Crystal, Symmetry, Case, Theory, Remark, Result
Hf1 Mg1 Te4 Tl2, "P4/nbm, #125", -, DFT (LDA), -, calculated bandgap energy 1.00 eV
Mn5 Ni7, "Cmmm, #65", -, DFT (r2SCAN), -, incompressibility 151 GPa
Cu3 K2 P2 Rb1, "R-3m, #166", -, DFT (r2SCAN), doubtful, average electron effective mass 0.41 m0
CoIn2PbO6, R3, -, hybrid DFT (HSE06), -, maximum site-projected spin moment 2.723 μB
Ca1 Ga1 Ir1 O6 Sr1, "Cm, #8", [001] axis strained uniaxially by -1%, DFT (r2SCAN), -, net magnetization 0.20 μB per atom
Se2 Si1, "P63/mmc, #194", -, HISS, doubtful: it includes the strain energy of another functional's geometry, relative energy E_rel (reference: C2221 structure) 589.3 meV per atom
Al4 As1 P2 Sb1, "P3m1, #156", -, optPBE-vdW, -, θ_D from elastic constants 398.1 K
Al5 Pd1 Y1, "P4/mmm, #123", -, BLYP, -, C33 148.8 GPa; C44 36.11 GPa; Poisson's ratio (Hill) 0.239; polycrystalline longitudinal elastic wave velocity v_l 5.704 km/s; transverse elastic wave velocity in the polycrystal 3.338 km/s; θ_D from elastic constants 408.6 K